* ordered TiCuGe0.5Si0.5As in P-4m2, tetragonal: r2SCAN meta-GGA electrons per atom (filled shells, Ge 4p) 2.9, band centre from the Fermi level (filled shells, Ge 4p) -4.29 eV, electrons per atom (filled shells, Si 3p) 2.8, electrons per atom (filled shells, As 4s) 1.6, band centre from the Fermi level (filled shells, As 4s) -12.09 eV, electrons per atom (filled shells, As 4p) 4.0
* Cu15Pd2La2 in R-3m, rhombohedral: r2SCAN meta-GGA electrons per atom (filled shells, Cu 3d) 9.8, band centre from the Fermi level (filled shells, Cu 3d) -3.10 eV
* CdKAsO4 in R-3, rhombohedral: r2SCAN meta-GGA electrons per atom (filled shells, As 4p) 1.2, band centre from the valence band top (filled shells, As 4p) -4.01 eV, electrons per atom (filled shells, O 2p) 5.1, band centre from the valence band top (filled shells, O 2p) -1.90 eV
* Zn2CuPt2NiTi2 in P-4m2, tetragonal: r2SCAN meta-GGA electrons per atom (filled shells, Cu 3d) 9.7, band centre from the Fermi level (filled shells, Cu 3d) -3.32 eV, electrons per atom (filled shells, Zn 3d) 10, band centre from the Fermi level (filled shells, Zn 3d) -7.45 eV
* C30H24CoN8O10 in P-1: r2SCAN+rVV10 electrons per atom (filled shells, N 2p) 3.1, band centre from the valence band top (filled shells, N 2p) -5.93 eV, electrons per atom (filled shells, H 1s) 0.6, band centre from the valence band top (filled shells, H 1s) -7.67 eV
* RhTa2Si2 in C2/m, monoclinic: r2SCAN meta-GGA electrons per atom (filled shells, Ta 5d) 4.1, band centre from the Fermi level (filled shells, Ta 5d) -2.84 eV, electrons per atom (filled shells, Rh 4d) 8.4, band centre from the Fermi level (filled shells, Rh 4d) -3.75 eV, electrons per atom (filled shells, Si 3p) 2.9, band centre from the Fermi level (filled shells, Si 3p) -4.59 eV
* CrIn2F8 in C2/m, monoclinic: r2SCAN+U electrons per atom (filled shells, F 2p) 5.6, band centre from the valence band top (filled shells, F 2p) -6.19 eV
* SnRh6Nb5 in Cmmm, orthorhombic: r2SCAN meta-GGA electrons per atom (filled shells, Sn 5p) 2.7, band centre from the Fermi level (filled shells, Sn 5p) -4.13 eV
* RbMnSb in P4/nmm: r2SCAN+rVV10 electrons per atom (filled shells, Rb 4p) 6.0, band centre from the valence band top (filled shells, Rb 4p) -12.14 eV, electrons per atom (filled shells, Mn 3d) 5.4, band centre from the valence band top (filled shells, Mn 3d) -3.16 eV, electrons per atom (filled shells, Sb 5s) 1.7, band centre from the valence band top (filled shells, Sb 5s) -8.84 eV
* CaIrPtSi2 in I-4m2: r2SCAN meta-GGA electrons per atom (filled shells, Ir 5d) 8.2, band centre from the Fermi level (filled shells, Ir 5d) -3.78 eV, electrons per atom (filled shells, Pt 5d) 9.0, band centre from the Fermi level (filled shells, Pt 5d) -4.94 eV, electrons per atom (filled shells, Si 3p) 3.1, band centre from the Fermi level (filled shells, Si 3p) -4.52 eV
* SnLi4P6O18 in P1, triclinic: r2SCAN meta-GGA electrons per atom (filled shells, Sn 5s) 1.8, band centre from the valence band top (filled shells, Sn 5s) -2.86 eV, electrons per atom (filled shells, Sn 5p) 0.9, band centre from the valence band top (filled shells, Sn 5p) -4.27 eV, electrons per atom (filled shells, P 3p) 1.2, band centre from the valence band top (filled shells, P 3p) -6.52 eV
* Rb2UO4 in I4/mmm: r2SCAN meta-GGA electrons per atom (filled shells, Rb 4p) 5.9, band centre from the valence band top (filled shells, Rb 4p) -9.71 eV, electrons per atom (filled shells, U 6d) 1.8, band centre from the valence band top (filled shells, U 6d) -3.15 eV, electrons per atom (filled shells, U 5f) 2.5, band centre from the valence band top (filled shells, U 5f) -1.92 eV
* PbRb2O2 in P-1, triclinic: r2SCAN+rVV10 electrons per atom (filled shells, Rb 4p) 5.9, band centre from the valence band top (filled shells, Rb 4p) -10.47 eV, electrons per atom (filled shells, Pb 6s) 1.5, band centre from the valence band top (filled shells, Pb 6s) -6.46 eV, electrons per atom (filled shells, Pb 6p) 1.4, band centre from the valence band top (filled shells, Pb 6p) -2.07 eV
* Sc3MoC3 in Cmcm: r2SCAN meta-GGA electrons per atom (filled shells, Sc 3d) 1.7, electrons per atom (filled shells, Mo 4d) 5.0, band centre from the Fermi level (filled shells, Mo 4d) -3.03 eV, electrons per atom (filled shells, C 2p) 3.4, band centre from the Fermi level (filled shells, C 2p) -2.71 eV
* ZnK3B5O10 in P21/c, monoclinic: r2SCAN meta-GGA electrons per atom (filled shells, O 2p) 5.0, band centre from the valence band top (filled shells, O 2p) -2.74 eV
* Al3PdIr2Zr2Hf in Amm2, orthorhombic: r2SCAN meta-GGA electrons per atom (filled shells, Pd 4d) 9.3, band centre from the Fermi level (filled shells, Pd 4d) -4.30 eV, electrons per atom (filled shells, Al 3p) 2.3, band centre from the Fermi level (filled shells, Al 3p) -3.15 eV
* KGaO2 in Pbca: r2SCAN meta-GGA electrons per atom (filled shells, O 2p) 5.1, band centre from the valence band top (filled shells, O 2p) -1.27 eV
* PtRb2Br4 in I4/mmm, tetragonal: r2SCAN+rVV10 electrons per atom (filled shells, Rb 4p) 6.0, band centre from the valence band top (filled shells, Rb 4p) -9.76 eV, electrons per atom (filled shells, Pt 5d) 8.8, band centre from the valence band top (filled shells, Pt 5d) -1.47 eV, electrons per atom (filled shells, Br 4p) 5.5, band centre from the valence band top (filled shells, Br 4p) -2.22 eV
* Li2ScNpS4 in P2/m: r2SCAN meta-GGA electrons per atom (filled shells, Sc 3d) 1.6, electrons per atom (filled shells, Np 6d) 2.1, electrons per atom (filled shells, Np 5f) 4.2, band centre from the Fermi level (filled shells, Np 5f) -0.93 eV, electrons per atom (filled shells, S 3p) 4.8, band centre from the Fermi level (filled shells, S 3p) -3.82 eV
* C12H24Ba2Cl2N4NiO18 in P-1, triclinic: r2SCAN+U+rVV10 electrons per atom (filled shells, Ba 5p) 6.0, band centre from the valence band top (filled shells, Ba 5p) -10.20 eV, electrons per atom (filled shells, Ni 3d) 8.2, band centre from the valence band top (filled shells, Ni 3d) -2.46 eV, electrons per atom (filled shells, C 2p) 2.1, band centre from the valence band top (filled shells, C 2p) -5.50 eV
* Al3FeNb2 in P63/mmc, hexagonal: r2SCAN meta-GGA electrons per atom (filled shells, Nb 4d) 4.3, band centre from the Fermi level (filled shells, Nb 4d) -1.89 eV, electrons per atom (filled shells, Fe 3d) 6.8, band centre from the Fermi level (filled shells, Fe 3d) -2.35 eV, electrons per atom (filled shells, Al 3p) 2.3, band centre from the Fermi level (filled shells, Al 3p) -3.60 eV
* BaW3O9 in Pmma: r2SCAN+U electrons per atom (filled shells, Ba 5p) 5.9, band centre from the Fermi level (filled shells, Ba 5p) -13.14 eV, electrons per atom (filled shells, W 5d) 3.2, band centre from the Fermi level (filled shells, W 5d) -6.20 eV, electrons per atom (filled shells, O 2p) 4.9, band centre from the Fermi level (filled shells, O 2p) -5.32 eV
* Pt8Pd2Sb in C2/m, monoclinic: r2SCAN meta-GGA electrons per atom (filled shells, Sb 5p) 3.0, band centre from the Fermi level (filled shells, Sb 5p) -5.92 eV
* BaInF5 in Pmc21: r2SCAN meta-GGA electrons per atom (filled shells, F 2p) 5.7, band centre from the valence band top (filled shells, F 2p) -1.65 eV
* MnSrNa2Br8 in P2/m, monoclinic: r2SCAN+U+rVV10 electrons per atom (filled shells, Mn 3d) 5.1, band centre from the valence band top (filled shells, Mn 3d) -4.32 eV, electrons per atom (filled shells, Br 4p) 5.5, band centre from the valence band top (filled shells, Br 4p) -1.71 eV
* KHC4O4Cl2 in P1: r2SCAN meta-GGA electrons per atom (filled shells, O 2p) 4.7, band centre from the valence band top (filled shells, O 2p) -3.35 eV, electrons per atom (filled shells, Cl 3p) 5.0, band centre from the valence band top (filled shells, Cl 3p) -3.09 eV
* Y10Si3Se7 in C2/m, monoclinic: r2SCAN meta-GGA electrons per atom (filled shells, Y 4d) 2.1, electrons per atom (filled shells, Si 3p) 3.3, band centre from the Fermi level (filled shells, Si 3p) -2.08 eV, electrons per atom (filled shells, Se 4p) 4.6, band centre from the Fermi level (filled shells, Se 4p) -4.85 eV
* Cu7As in Fm-3m: r2SCAN meta-GGA electrons per atom (filled shells, Cu 3d) 9.8, band centre from the Fermi level (filled shells, Cu 3d) -3.24 eV, electrons per atom (filled shells, As 4s) 1.8, band centre from the Fermi level (filled shells, As 4s) -11.70 eV, electrons per atom (filled shells, As 4p) 3.9, band centre from the Fermi level (filled shells, As 4p) -5.18 eV
* Tl2YEu in P4/mmm, tetragonal: r2SCAN meta-GGA electrons per atom (filled shells, Eu 5d) 1.5, band centre from the Fermi level (filled shells, Eu 5d) -2.70 eV, electrons per atom (filled shells, Eu 4f) 6.9, band centre from the Fermi level (filled shells, Eu 4f) -0.49 eV, electrons per atom (filled shells, Y 4d) 1.9, band centre from the Fermi level (filled shells, Y 4d) -2.09 eV
* C10H16O10Zn in P-1: r2SCAN+rVV10 electrons per atom (filled shells, O 2p) 4.8, band centre from the valence band top (filled shells, O 2p) -4.77 eV
* Hg2SO4 in P2/c, monoclinic: r2SCAN+rVV10 electrons per atom (filled shells, Hg 5d) 9.9, band centre from the valence band top (filled shells, Hg 5d) -5.15 eV, electrons per atom (filled shells, S 3p) 1.2, band centre from the valence band top (filled shells, S 3p) -6.65 eV, electrons per atom (filled shells, O 2p) 4.9, band centre from the valence band top (filled shells, O 2p) -3.57 eV
* Mg6Cu16Si7-type Ni16Ta6Ge7: r2SCAN meta-GGA electrons per atom (filled shells, Ge 4p) 3.3, band centre from the Fermi level (filled shells, Ge 4p) -4.91 eV